First-principles data

At the r2SCAN meta-GGA level, a Ga atom (bonded to 4 O; to 5 O without the defect; 2.00 Å from the defect) at an O vacancy (charge +2; the missing O was bonded to 1 In and 2 Ga; nearest metals Ga at 1.9 Å, Ga at 2.0 Å, In at 2.4 Å, Ga at 3.3 Å and Ga at 3.5 Å) in low-density a-InGaZnO₄ model with ρ = 4.75 g·cm⁻³ (remark: not checked against measurements; a learned potential made the glass; without the cell's charged background, about 0.2 eV higher per unit of positive charge; with the core hole its sign may differ) shows an initial-state Ga 1s binding-energy shift (relative to its element's mean in the defect-free film) of 0.48 eV and an initial-state Ga 1s binding-energy shift (relative to the same atom without the defect) of 0.62 eV.
At the r2SCAN meta-GGA level, a Ga atom (bonded to 4 O; 3.39 Å from the defect) at an O vacancy holding one H (charge -1; as H on metal; the missing O was bonded to 3 Ga; nearest metals Ga at 1.8 Å, Ga at 2.0 Å, Ga at 2.3 Å, In at 2.8 Å and Ga at 2.9 Å) in amorphous multicomponent oxide with In, Ga and Zn cations in a mole ratio of 1:4:1 (remark: not checked against measurements; a learned potential made the glass; metals trap two of the electrons, and in HSE06 such forms are almost never as stable as charge +1; includes a lasting rearrangement of the glass; without the cell's charged background, about 0.2 eV higher per unit of positive charge; with the core hole its sign may differ) shows an initial-state Ga 1s binding-energy shift (relative to its element's mean in the defect-free film) of -0.07 eV and an initial-state Ga 1s binding-energy shift (relative to the same atom without the defect) of -0.02 eV.
According to r2SCAN meta-GGA, a Ga atom (with a share of the trapped electrons; neighbours O at 1.90, 1.94 and 1.99 Å; nearest metal Ga at 2.46 Å; 1.87 Å from the defect) at an O vacancy (charge 0; the missing O was bonded to 3 Ga; nearest metals Ga at 1.7 Å, Ga at 1.9 Å, Ga at 3.1 Å, Ga at 3.2 Å and Ga at 3.7 Å) in amorphous Ga2O3 (remark: not checked against measurements; a learned potential made the glass; includes a lasting rearrangement of the glass; with the core hole its sign may differ) has an initial-state Ga 1s binding-energy shift (relative to its element's mean in the defect-free film) of 0.01 eV and an initial-state Ga 1s binding-energy shift (relative to the same atom without the defect) of -0.34 eV.
At the r2SCAN meta-GGA level, a Ga atom (bonded to 4 O; 3.12 Å from the defect) at interstitial H (charge -1; as a hydroxyl; nearest metals Ga at 2.5 Å, Ga at 2.5 Å, Ga at 2.7 Å, Ga at 3.0 Å and Ga at 3.1 Å) in amorphous indium-gallium oxide (1:5 In:Ga) (remark: not checked against measurements; a learned potential made the glass; metals trap two of the electrons, and in HSE06 such forms are almost never as stable as charge +1; includes a lasting rearrangement of the glass; without the cell's charged background, about 0.2 eV higher per unit of positive charge; with the core hole its sign may differ) shows an initial-state Ga 1s binding-energy shift (relative to its element's mean in the defect-free film) of 0.31 eV and an initial-state Ga 1s binding-energy shift (relative to the same atom without the defect) of 0.04 eV.